Calculated properties

r2SCAN predicts that S at the Σ13 (431)[-111] symmetric tilt grain boundary in bcc Mo (most stable interstitial site, one solute atom per 1.01 nm²) (remark: this method missed its lab check) has a solute binding energy relative to a substitutional site in bulk Mo, negative if bound of -2.10 eV.